LAK on r2SCAN geometries gives an H atom (of a hydroxyl; nearest O at 0.991 and 1.77 Å; its O has Ga at 2.05 Å (which has 6 O), In at 2.26 Å (5 O), In at 2.34 Å (6 O)) at interstitial H (charge +1; as a hydroxyl; nearest metals Ga at 2.7 Å, In at 2.7 Å, In at 2.8 Å, In at 2.9 Å and In at 3.0 Å) in amorphous indium gallium zinc oxide with an atomic ratio of In:Ga:Zn = 4:1:1 (remark: such values missed their lab check, which had only other elements; a learned potential made the glass; includes a lasting rearrangement of the glass) a ²H quadrupole coupling constant C_Q of 0.217 MHz and an EFG tensor asymmetry of 0.05.
r2SCAN meta-GGA gives an O atom (neighbours Ga at 1.86 Å (which has 4 O), Ga at 1.88 Å (4 O), Ga at 1.91 Å (4 O); 3.26 Å from the defect) at an O vacancy holding one H (charge +1; as H on metal; the missing O was bonded to 3 Ga; nearest metals Ga at 1.9 Å, Ga at 2.1 Å, Ga at 2.1 Å, Ga at 3.0 Å and Ga at 3.2 Å) in Ga₂O₃ in the amorphous phase (remark: not checked against measurements; a learned potential made the glass; without the cell's charged background, about 0.2 eV higher per unit of positive charge; with the core hole its sign may differ) an O 1s binding energy shift in the initial-state approximation, relative to the O mean in the pristine film of 0.34 eV and an O 1s binding energy shift in the initial-state approximation, relative to the same atom without the defect of 0.63 eV.
CCSD(T)//ωB97X-D3(BJ) gives the oxidative addition reaction IrCl(CO)₃ + HI → IrHClI(CO)₃ in the gas phase (remark: the same calculation in ωB97M-V missed its lab check on activation energies; its basis overbinds saddles with such heavy atoms, so the barrier is probably too low) an activation enthalpy at 298 K relative to the separated reactants on the singlet surface of 18.4 kJ/mol.
PBE0-D3(BJ)/SMD//B3LYP-D4 predicts that the aqueous cleavage of the Si-O bond of Si(OH)3-OSi(OSiH3)3 (a cluster model of SiO2) by HF2⁻ (3 further explicit waters, etchant at 1 mol/L, associative path) (remark: this method missed its lab check) has a complexation free energy at 25 °C (reactant complex minus separated reactants) of 4.0 kJ/mol, a ΔG‡(TS1) vs. separated reactants (Si–F formation + H transfer, 25 °C) of 56.1 kJ/mol, a relative Gibbs energy of intermediate 1 (adduct, 25 °C, separated reactants = 0) of 32.0 kJ/mol, a G_rel of intermediate 2 (adduct, 25 °C, reference: reactants at infinite separation) of 39.0 kJ/mol, a ΔG(separated reactants → Si-O cleavage TS3) at 25 °C of 44.9 kJ/mol and a relative free energy of the product complex (PC) at 25 °C, with the sum of the isolated reactants set to zero of 5.6 kJ/mol.